At the DFT code (PBEsol) level, GaSb: GaSb with 2 Si added, and 1 Ga and 2 Sb removed, in charge state −2, structure 1a296e shows an E − E_initial of -0.85 eV. At the r²SCAN+rVV10 level, KSi₅Yb₃ (Cmcm, orthorhombic) shows a ρ of 5.82 g/cm3, an atomization energy per atom of 4.06 eV atom⁻¹ and an electronic density of states at the Fermi level N(EF) of 0.59 per eV per atom. At the r²SCAN+rVV10 level, AlPa₃(1 1 2) (I4/mmm, tetragonal) shows a γ_surf of 1.78 J m-2. At the DFT (PBE) level, the (0001) surface of BaLa2Au3Ge3 (P-6m2) shows a γ_surf of 0.67 J m-2. At the VASP (PBEsol with hybrid band edges) level, WS₂:Nb (50% WSe₂, [Nb] = 10^19.6 cm⁻³, growth temperature 900 °C, anion share 0.7) shows a decimal logarithm of the hole number density per cubic centimetre of 18.58 and a thermodynamic supersaturation of -0.549 eV. According to r2SCAN meta-GGA, LaNi₉Y₂ (R3̄m, rhombohedral) has an E_f of -0.32 eV atom⁻¹. At the r²SCAN+rVV10 level, As₂Hf₂S₇ (Pm, monoclinic) shows a V/N of 24.2 A^3/atom. According to DFT (PBE), CsCl-type PtSc(1 1 0) has a WF of 3.64 eV. At the PBE0 level, Cl₁₆Cu₄Ga₃Tl (C222, orthorhombic) shows a calculated band gap of 3.06 eV. At the r²SCAN+rVV10 level, BBiO₃Ra₃ (Pmn2₁, orthorhombic) shows an E_f of -2.32 eV atom⁻¹. According to r²SCAN+D4, hexagonal TeZn (P6₃mc, hexagonal) has a ρ of 5.68 g/cm3 and an E_hull (compound itself excluded from the hull) of 6 meV atom⁻¹. Measurements on TeZn (F-43m) find a density of 5.7 g/cm³ (300 K). According to r²SCAN+rVV10, Bi₂CsGaPt₅(0 0 1) (P4/mmm, tetragonal) has a γ_surf of 0.33 J m-2.